Computed values

When the point defect $\mathrm{Pb_{Hf}}$ in monoclinic HfO$_2$ (P2$_1$/c, No. 14) (in its lowest form at each charge) is calculated with HSEsol (remark: the supercell may bias an open shell's anisotropy; not checked against measurements), the lowest principal value of the defect elastic dipole, q = +1, Fermi energy at the valence-band maximum (expansion positive) is 2.0 eV, the middle eigenvalue of the elastic dipole tensor, charge state +1, E$_F$ at the valence band maximum (positive for lattice expansion) is 7.8 eV and the largest principal value of the elastic dipole tensor in charge state +1 with the Fermi level at the VBM (positive for lattice expansion) is 10.2 eV.
When an O atom (bonded to 2 Ga and 1 Zn; 3.98 Å from the defect) at an O vacancy (charge 0; the missing O was bonded to 2 In and 1 Ga; nearest metals In at 1.5 Å, Ga at 1.7 Å, In at 2.5 Å, Zn at 3.2 Å and In at 3.5 Å) in low-density a-InGaZnO$_4$ (ρ = 5.53 g/cm³) is calculated with HSE06 on r²SCAN geometries (remark: such values missed their lab check; a learned potential made the glass), the ¹⁷O quadrupolar coupling constant C_Q is 5.02 MHz.
When the reaction [C4H10O3P]* + Ru(tmm)(CO)3 → [C4H10O3P]Ru(tmm)(CO)2* + CO (Ru(tmm)(CO)3 = tricarbonyl(trimethylenemethane)ruthenium) at a full inhibitor layer of butylphosphonic acid (bound by BuPO3H2 + OH* → PC4H10O3* + H2O; 0.7 per nm²) on methylated amorphous SiO$_2$ with 2.8 × 10¹⁴ Si-CH$_3$/cm² and 1.4 × 10¹⁴ OH/cm² (SiOCH model) (1.45 nm² cell) is calculated with r²SCAN+rVV10 (remark: an unconfirmed saddle; one patch of a glass that a learned potential made; the slab may have a lower form), the reacting Ru-O distance at the transition state is 2.65 Å and the reacting Ru-C distance at the transition state is 2.56 Å.
We ran DFT (r2SCAN) on an O atom (bonded to 3 In; to 4 In without the defect; 3.28 Å from the defect) at an O vacancy (charge 0; the missing O was bonded to 4 In; nearest metals In at 1.8 Å, In at 2.0 Å, In at 2.6 Å, In at 3.0 Å and In at 3.7 Å) in amorphous In$_2$O$_3$ (a-In$_2$O$_3$) (remark: not checked against measurements; a learned potential made the glass; it may ionize in a larger cell; with the core hole its sign may differ) and found that its initial-state ΔBE(O 1s) vs. the O mean in the defect-free film is 0.05 eV and its change in the atom's initial-state O 1s binding energy on introducing the defect is -0.48 eV.
We ran HSE06+rVV10 on r²SCAN+rVV10 geometries on Ir single atom on defective free-standing 1H-MoSe$_2$ monolayer with a four-atom vacancy (1 Mo + 3 neighbouring Se) cut from the upper side (remark: not checked against measurements; the top is a crossing of two electronic states; leaving the opening costs more) and found that its penetration barrier from above, relative to the landing site is 0.22 eV and its bottom-to-top penetration barrier (E$_b$) from the as-landed adsorbed state is 0.13 eV.
We ran ωB97M-V//ωB97X-D3(BJ) on the gas-phase dissociation WOCl4(NCMe)⁺ → WCl4(NCMe) + O⁺ (NCMe: acetonitrile) (remark: not checked against measurements) and found that its dissociation energy (T = 0 K) is 9.76 eV.
When La,Al-codoped t-HfO$_2$ (P42/nmc) with 6.25% La and 6.25% Al on the cation sublattice and 3.12% of O sites vacant for charge compensation (stress-free, one quasi-random Hf28La2Al2O62 cell) is calculated with DFT (LDA) (remark: the same calculation in r2SCAN+rVV10 missed its lab check; the tetragonal cell is distorted, and is tetragonal only on average), the mean static relative permittivity at constant strain is 25.1, the lowest principal static dielectric constant at constant strain is 22.4, the median principal value of the static relative permittivity tensor, constant strain is 25.8 and the maximum principal value of the clamped static dielectric tensor (constant strain) is 27.0.
When the reaction cyclo[CH2CH2CH2CH2CH2]* → cyclo[CH2CH2CH2CH2CH]* + H* on Si-terminated hexagonal MoSi2(10-11) is calculated with harmonic transition-state theory on r²SCAN+rVV10//rev-vdW-DF2 (remark: the same calculation in rev-vdW-DF2 missed its lab check on barriers; the barrier may be too low, as DFT didn't follow the whole path), the base-10 logarithm of the forward reaction rate constant in s⁻¹ at 200 °C is -1.8, the base-10 logarithm of the forward reaction rate constant in s⁻¹ at 300 °C is 0.5, the base-10 logarithm of the forward reaction rate constant in s⁻¹ at 400 °C is 2.2, the common logarithm of the rate constant of the back reaction in s⁻¹ per site, at 300 °C and unit coverages is -3.6 and the log10 of the fraction of gas-phase collisions with the surface that lead to reaction at 300 °C is -11.8.
When TiO$_2$ with a rutile-type crystal structure ((001) film at -3% biaxial strain, space group P42/mnm, the ideal rutile cell's axes a ≤ b) is calculated with DFT-PBEsol (remark: not checked against measurements), the length of lattice vector a is 4.455 Å, the lattice constant b is 4.455 Å, the lattice parameter c is 3.004 Å and the formula-unit volume is 29.81 Å3.
When the elementary step CH$_3$CH$_2$CH$_2$CH* + * → CH$_3$CH$_2$CH$_2$C* + H* on Ru(10$\bar{1}$1) is calculated with optB88-vdW//rev-vdW-DF2 (remark: the same calculation in rev-vdW-DF2 missed its lab check), the activation barrier relative to the adsorbed reactant is 0.22 eV.
We ran rev-vdW-DF2 on the band of the symmetric C-H stretch of CH3 bonded to N (one mode per cell) at the reacting site after the step N-H* + Hf(NEtMe)4 → N-Hf(NEtMe)3* + HNEtMe on AlN(10$\bar{1}$0) slab with a single H adsorbed on every top-layer N and a single NH$_2$ on every top-layer Al (0.9 nm² cell) (remark: the product may have lower forms) and found that its vibrational frequency in the harmonic approximation is 2824 1/cm.
We ran r²SCAN+rVV10 on an N atom (bonded to 2 C and Ti; one of 2 alike) of intact adsorbed Ti(NMe2)4 on adsorbate-free Si(100) with buckled Si-Si dimers in a p(2×2) arrangement (coverage 0.85 per nm²) (remark: partly dissociated, with a bond stretched by over 18%) and found that its minimum N–C bond length is 1.45 Å, its maximum bond distance r$_{max}$(N–C) is 1.46 Å, its d(N–Ti) is 1.93 Å and its Δz above the uppermost heavy atom of the adsorbate-free surface is 3.3 Å.
We ran optB88-vdW//rev-vdW-DF2 on the elementary step CH$_2$* + * → CH* + H* on Ni(111) (remark: not checked against measurements) and found that its reaction energy for separately adsorbed reactants and products is -0.36 eV.
When single hydrogen atom at an oxygen vacancy site in amorphous In-Ga-Zn oxide, cation ratio In:Ga:Zn = 1:1:4 (mean over sites) is calculated with HISS (remark: a learned potential made the glass; not checked against measurements; in r2SCAN it would probably ionise first at some sites), the easiest single-hop barrier for conversion of metal-bound hydrogen to hydroxyl, charge state +1 is 1.65 eV and the min. hopping barrier (single hop), H moving among metals, charge state +1 is 1.94 eV.
When an isolated Al$_2$O$_3$(001) slab of 6 cation layers built from the θ phase (C2/m) (indexed on a 11.8 × 2.9 × 5.6 Å cell, at +2% biaxial strain, bare) is calculated with r²SCAN+rVV10 (remark: not checked against measurements), the ECN of cation layer 1 from each surface, averaged over the two sides is 3.6, the ECN of cation layer 2 from each surface, averaged over the two sides is 4.5 and the ECN of cation layer 3 from each surface, averaged over the two sides is 4.8.
We ran PBE0-D3(BJ) on the gas-phase reaction Sn(OiPr)4 + HF → SnF(OiPr)3 + iPrOH (remark: not checked against measurements; the saddle lies below the separated products; the reactants first form a complex; the barrier from the reactants' complex may be much higher) and found that its ΔH‡ (298 K), one step, relative to separated reactants is -31.3 kJ mol⁻¹ and its entropy of activation at 298 K and 1 bar (elementary step, from separated reactants) is -135 J/(mol K).